Computed values

## amorphous In-Zn-O with In:Zn = 1:2, O atom (bonded to 4 In; 4.00 Å from the defect) at an O vacancy with one H 2.4 Å away (charge -1; as H on metal; the missing O was bonded to 2 In and 2 Zn; the metals nearest to the vacant site are In at 1.8 Å, Zn at 2.2 Å, In at 2.4 Å, Zn at 2.4 Å and Zn at 3.5 Å)
HSE06 on r²SCAN geometries results
remark: such values missed their lab check; a learned potential made the glass; it may ionize in a larger cell; metals trap two of the electrons, and in HSE06 such forms are almost never as stable as charge +1
C_Q(¹⁷O): 2.53 MHz

## amorphous In-Ga oxide (In:Ga = 2:1), O atom (bonded to 2 In and 2 Ga; to 3 In and 1 Ga without the defect; 2.03 Å from the defect) at an O vacancy (charge +2; the missing O was bonded to 2 In and 1 Ga; nearest metals Ga at 2.0 Å, In at 2.2 Å, In at 2.6 Å, In at 3.0 Å and Ga at 3.4 Å)
r2SCAN results
remark: such values missed their lab check; a learned potential made the glass
C_Q(¹⁷O): 2.75 MHz
quadrupolar asymmetry parameter ηQ: 0.70

## amorphous In-Ga-Zn oxide (In:Ga:Zn = 1:2:1), O atom (bonded to 2 Ga and 1 Zn; 3.06 Å from the defect) at an O vacancy (charge 0; the missing O was bonded to 2 Ga and 1 Zn; nearest metals Zn at 1.6 Å, Ga at 1.7 Å, Ga at 2.3 Å, Ga at 2.8 Å and Zn at 3.7 Å)
HSE06 on r²SCAN geometries results
remark: such values missed their lab check; a learned potential made the glass
C_Q(¹⁷O): 5.82 MHz

## amorphous Ga-Zn-O with Ga:Zn = 1:5, O atom (bonded to 4 Zn; 2.23 Å from the defect) at an O vacancy holding two H (charge +2; as one H on metal and a hydroxyl; the missing O was bonded to 4 Zn; nearest metals Zn at 1.9 Å, Zn at 1.9 Å, Zn at 2.3 Å, Zn at 2.9 Å and Zn at 3.1 Å)
LAK on r²SCAN geometries results
remark: such values missed their lab check; a learned potential made the glass
C_Q(¹⁷O): -2.59 MHz

## amorphous In-Ga-O with In:Ga = 1:5, O atom (bonded to 1 In and 2 Ga; 3.85 Å from the defect) at an O vacancy holding one H (charge -1; as H on metal; the missing O was bonded to 1 In and 2 Ga; nearest metals Ga at 1.6 Å, In at 1.7 Å, Ga at 2.2 Å, Ga at 3.3 Å and In at 3.4 Å)
HSE06 on r²SCAN geometries results
remark: such values missed their lab check; a learned potential made the glass; metals trap two of the electrons, and in HSE06 such forms are almost never as stable as charge +1; includes a lasting rearrangement of the glass
C_Q(¹⁷O): 5.60 MHz

## amorphous In-Zn-O with In:Zn = 1:3, O atom (bonded to 1 In and 3 Zn; 2.51 Å from the defect) at an O vacancy with one H 4.1 Å away (charge -1; as H on metal; the missing O was bonded to 1 In and 3 Zn; the metals nearest to the vacant site are In at 1.4 Å, Zn at 1.8 Å, Zn at 2.1 Å, Zn at 2.7 Å and Zn at 3.3 Å)
LAK on r²SCAN geometries results
remark: such values missed their lab check; a learned potential made the glass; it may ionize in a larger cell; metals trap two of the electrons, and in HSE06 such forms are almost never as stable as charge +1
C_Q(¹⁷O): -1.21 MHz

## amorphous Ga-Zn-O with Ga:Zn = 1:1, O atom (bonded to 1 Ga and 3 Zn; 3.61 Å from the defect) at an O vacancy (charge 0; the missing O was bonded to 1 Ga and 2 Zn; nearest metals Zn at 1.4 Å, Ga at 1.7 Å, Zn at 1.9 Å, Ga at 3.1 Å and Ga at 3.4 Å)
r2SCAN results
remark: such values missed their lab check; a learned potential made the glass
C_Q(¹⁷O): -3.30 MHz
quadrupolar asymmetry parameter ηQ: 0.49

## a-In–Ga–Zn–O with cation ratio In:Ga:Zn = 2:1:1, O atom (bonded to 1 In, 1 Ga and 1 Zn; 3.07 Å from the defect) at an O vacancy (charge +2; the missing O was bonded to 1 In, 2 Ga and 1 Zn; nearest metals In at 1.9 Å, Ga at 2.2 Å, Zn at 2.2 Å, Ga at 2.3 Å and Zn at 2.9 Å)
LAK on r²SCAN geometries results
remark: such values missed their lab check; a learned potential made the glass
C_Q(¹⁷O): -2.73 MHz

## a-In–Ga–Zn–O with cation ratio In:Ga:Zn = 1:4:1, O atom (bonded to 2 In and 1 Ga; 2.52 Å from the defect) at an O vacancy (charge +2; the missing O was bonded to 1 In and 2 Ga; nearest metals In at 1.8 Å, Ga at 2.2 Å, Ga at 2.5 Å, In at 3.2 Å and Ga at 3.5 Å)
LAK on r²SCAN geometries results
remark: such values missed their lab check; a learned potential made the glass; includes a lasting rearrangement of the glass
C_Q(¹⁷O): 6.36 MHz

## a-In–Ga–Zn–O with cation ratio In:Ga:Zn = 1:1:2, O atom (bonded to 2 In and 1 Ga; 2.92 Å from the defect) at interstitial H (charge +1; as a hydroxyl; nearest metals Ga at 2.4 Å, Zn at 2.5 Å, Ga at 2.7 Å, Zn at 2.8 Å and In at 2.9 Å)
r2SCAN results
remark: such values missed their lab check; a learned potential made the glass
C_Q(¹⁷O): 4.80 MHz
quadrupolar asymmetry parameter ηQ: 0.23

## amorphous In-Ga-O with In:Ga = 1:2, O atom (bonded to 3 Ga; 3.76 Å from the defect) at interstitial H (charge -1; as H on metal; nearest metals In at 1.8 Å, In at 2.0 Å, Ga at 2.7 Å, Ga at 2.9 Å and Ga at 3.0 Å)
r2SCAN results
remark: such values missed their lab check; a learned potential made the glass; usually not the lowest form at this charge
C_Q(¹⁷O): 5.62 MHz
quadrupolar asymmetry parameter ηQ: 0.45

## a-In–Ga–Zn–O with cation ratio In:Ga:Zn = 3:2:1, O atom (bonded to 2 In, 1 Ga and 1 Zn; 3.42 Å from the defect) at an O vacancy (charge 0; the missing O was bonded to 2 In, 1 Ga and 1 Zn; nearest metals In at 1.7 Å, Ga at 1.8 Å, Zn at 2.2 Å, In at 2.4 Å and In at 3.4 Å)
r2SCAN results
remark: such values missed their lab check; a learned potential made the glass
C_Q(¹⁷O): 1.52 MHz
quadrupolar asymmetry parameter ηQ: 0.73

## a-In–Ga–Zn–O with cation ratio In:Ga:Zn = 10:1:1, O atom (bonded to 4 In; 2.58 Å from the defect) at interstitial H (charge +1; as a hydroxyl; nearest metals In at 2.7 Å, In at 2.7 Å, In at 2.7 Å, In at 3.2 Å and In at 3.2 Å)
r2SCAN results
remark: such values missed their lab check; a learned potential made the glass; the structure isn't a minimum in HSE06
C_Q(¹⁷O): 2.29 MHz
quadrupolar asymmetry parameter ηQ: 0.26

## amorphous In-Zn-O with In:Zn = 5:1, O atom (bonded to 4 In; 1.80 Å from the defect) at an O vacancy holding one H (charge -1; as H on metal; the missing O was bonded to 3 In; nearest metals In at 1.8 Å, In at 2.1 Å, In at 2.4 Å, In at 3.4 Å and In at 3.6 Å)
r2SCAN results
remark: such values missed their lab check; a learned potential made the glass; it may ionize in a larger cell; metals trap two of the electrons, and in HSE06 such forms are almost never as stable as charge +1; the sign means little, as η is near 1
C_Q(¹⁷O): -3.30 MHz
quadrupolar asymmetry parameter ηQ: 0.91

## a-In–Ga–Zn–O with cation ratio In:Ga:Zn = 2:1:2, O atom (neighbours Ga at 1.88 Å (which has 5 O), Zn at 2.04 Å (4 O), In at 2.18 Å (4 O), In at 2.25 Å (6 O); 2.43 Å from the defect) at an O vacancy (charge +2; the missing O was bonded to 2 In and 1 Zn; nearest metals In at 1.7 Å, In at 2.4 Å, Zn at 2.8 Å, Ga at 3.1 Å and Zn at 3.5 Å)
LAK on r²SCAN geometries results
remark: such values missed their lab check; a learned potential made the glass
C_Q(¹⁷O): 2.60 MHz
quadrupolar asymmetry parameter ηQ: 0.40

## a-In–Ga–Zn–O with cation ratio In:Ga:Zn = 2:3:1, O atom (bonded to 3 In and 1 Ga; 2.74 Å from the defect) at an O vacancy (charge 0; the missing O was bonded to 2 In and 2 Ga; nearest metals Ga at 1.7 Å, In at 1.9 Å, Ga at 2.6 Å, In at 2.7 Å and Ga at 3.6 Å)
r2SCAN results
remark: such values missed their lab check; a learned potential made the glass
C_Q(¹⁷O): -1.35 MHz
quadrupolar asymmetry parameter ηQ: 0.43

## amorphous Ga-Zn-O with Ga:Zn = 1:2, O atom (bonded to 1 Ga and 3 Zn; 3.92 Å from the defect) at an O vacancy holding two H (charge 0; as two H on metals; the missing O was bonded to 2 Ga and 1 Zn; nearest metals Zn at 1.7 Å, Ga at 2.3 Å, Ga at 2.3 Å, Zn at 3.4 Å and Ga at 3.4 Å)
HSE06 on r²SCAN geometries results
remark: such values missed their lab check; a learned potential made the glass
C_Q(¹⁷O): -2.48 MHz

## Ga₂O₃ in the amorphous state, O atom (bonded to 3 Ga; 2.31 Å from the defect) at an O vacancy (charge +2; the missing O was bonded to 3 Ga; nearest metals Ga at 2.3 Å, Ga at 2.3 Å, Ga at 2.5 Å, Ga at 3.1 Å and Ga at 3.1 Å)
r2SCAN results
remark: such values missed their lab check; a learned potential made the glass
C_Q(¹⁷O): 6.87 MHz
quadrupolar asymmetry parameter ηQ: 0.45

## amorphous Ga-Zn-O with Ga:Zn = 5:1, O atom (bonded to 3 Ga at 1.89 to 1.96 Å) (the lower in coupling of 2 such), defect-free, quenched sample 4
r²SCAN with semicore states results
remark: such values missed their lab check; a learned potential made the glass
C_Q(¹⁷O): 4.08 MHz

## amorphous In-Zn-O with In:Zn = 2:1, O atom (bonded to 3 In at 2.13 to 2.17 Å), defect-free, quenched sample 5
LAK on r²SCAN geometries results
remark: such values missed their lab check; a learned potential made the glass
C_Q(¹⁷O): 4.16 MHz

## amorphous In-Ga-Zn oxide (In:Ga:Zn = 3:1:2), O atom (bonded to 1 In and 4 Zn; 2.88 Å from the defect) at an O vacancy holding two H (charge 0; as two H on metals; the missing O was bonded to 2 In, 1 Ga and 1 Zn; nearest metals In at 2.0 Å, In at 2.2 Å, Ga at 2.3 Å, Zn at 2.8 Å and Ga at 3.3 Å)
r2SCAN results
remark: such values missed their lab check; a learned potential made the glass; includes a lasting rearrangement of the glass
C_Q(¹⁷O): 1.19 MHz
quadrupolar asymmetry parameter ηQ: 0.10

## a-In–Ga–Zn–O with cation ratio In:Ga:Zn = 1:3:2, O atom (neighbours Ga at 1.82 Å (which has 4 O), Ga at 1.88 Å (4 O), Zn at 1.96 Å (3 O); 2.97 Å from the defect) at an O vacancy (charge 0; the missing O was bonded to 1 In and 2 Zn; nearest metals Zn at 1.8 Å, In at 1.8 Å, Zn at 1.8 Å, In at 3.4 Å and In at 3.4 Å)
LAK on r²SCAN geometries results
remark: such values missed their lab check; a learned potential made the glass
C_Q(¹⁷O): 5.72 MHz
quadrupolar asymmetry parameter ηQ: 0.35

## amorphous In-Ga-O with In:Ga = 3:1, O atom (bonded to 4 In; 3.15 Å from the defect) at interstitial H (charge -1; as a hydroxyl; nearest metals In at 2.5 Å, In at 2.5 Å, In at 2.8 Å, In at 3.0 Å and In at 3.3 Å)
r2SCAN results
remark: such values missed their lab check; a learned potential made the glass; it may ionize in a larger cell; metals trap two of the electrons, and in HSE06 such forms are almost never as stable as charge +1; includes a lasting rearrangement of the glass
C_Q(¹⁷O): -2.54 MHz
quadrupolar asymmetry parameter ηQ: 0.82

## a-In–Ga–Zn–O with cation ratio In:Ga:Zn = 5:1:6, O atom (bonded to 2 In and 1 Zn; 3.71 Å from the defect) at interstitial H (charge +1; as a hydroxyl; nearest metals Zn at 2.4 Å, Zn at 2.4 Å, In at 2.6 Å, Ga at 2.7 Å and In at 2.9 Å)
LAK on r²SCAN geometries results
remark: such values missed their lab check; a learned potential made the glass
C_Q(¹⁷O): 3.31 MHz

## amorphous In-Zn-O with In:Zn = 1:1, O atom (bonded to 2 In and 2 Zn; 2.96 Å from the defect) at an O vacancy with one H 2.3 Å away (charge -1; as H on metal; the missing O was bonded to 1 In and 3 Zn; the metals nearest to the vacant site are In at 1.9 Å, Zn at 2.0 Å, Zn at 2.2 Å, Zn at 2.2 Å and In at 3.0 Å)
LAK on r²SCAN geometries results
remark: such values missed their lab check; a learned potential made the glass; it may ionize in a larger cell; metals trap two of the electrons, and in HSE06 such forms are almost never as stable as charge +1
C_Q(¹⁷O): 2.77 MHz

## a-In–Ga–Zn–O with cation ratio In:Ga:Zn = 5:1:3, O atom (bonded to 3 In and 1 Zn at 2.01 to 2.29 Å), defect-free, quenched sample 5
LAK on r²SCAN geometries results
remark: such values missed their lab check; a learned potential made the glass
C_Q(¹⁷O): 1.94 MHz

## a-In–Ga–Zn–O with cation ratio In:Ga:Zn = 2:1:3, O atom (bonded to 1 In, 1 Ga and 1 Zn at 1.80 to 2.09 Å), defect-free, quenched sample 5
r²SCAN with semicore states results
remark: such values missed their lab check; a learned potential made the glass
C_Q(¹⁷O): 5.00 MHz

## amorphous In-Ga-O with In:Ga = 1:1, O atom (bonded to 1 In and 2 Ga; 3.41 Å from the defect) at interstitial H (charge +1; as a hydroxyl; nearest metals In at 2.5 Å, Ga at 2.7 Å, In at 2.7 Å, In at 2.8 Å and Ga at 2.9 Å)
LAK on r²SCAN geometries results
remark: such values missed their lab check; a learned potential made the glass
C_Q(¹⁷O): 5.45 MHz

## amorphous In-Zn-O with In:Zn = 1:5, O atom (bonded to 1 In and 3 Zn at 1.95 to 2.13 Å), defect-free, quenched sample 5
LAK on r²SCAN geometries results
remark: such values missed their lab check; a learned potential made the glass
C_Q(¹⁷O): -2.33 MHz

## amorphous In-Ga-Zn oxide (In:Ga:Zn = 1:3:6), O atom (bonded to 1 Ga and 3 Zn; 3.90 Å from the defect) at an O vacancy (charge 0; the missing O was bonded to 1 Ga and 3 Zn; nearest metals Ga at 1.4 Å, Zn at 1.7 Å, Zn at 1.8 Å, Zn at 2.5 Å and Zn at 3.5 Å)
HSE06 on r²SCAN geometries results
remark: such values missed their lab check; a learned potential made the glass; the sign means little, as η is near 1
C_Q(¹⁷O): -2.89 MHz

## a-InGaZnO₄ obtained at a quenching rate of 3 K ps⁻¹, O atom (bonded to 2 Ga and 1 Zn at 1.85 to 1.96 Å), defect-free, quenched sample 6
LAK on r²SCAN geometries results
remark: such values missed their lab check; a learned potential made the glass
C_Q(¹⁷O): 4.52 MHz

## amorphous In-Ga-Zn oxide (In:Ga:Zn = 3:1:1), O atom (bonded to 3 In at 2.06 to 2.13 Å), defect-free, quenched sample 5
LAK on r²SCAN geometries results
remark: such values missed their lab check; a learned potential made the glass
C_Q(¹⁷O): 2.30 MHz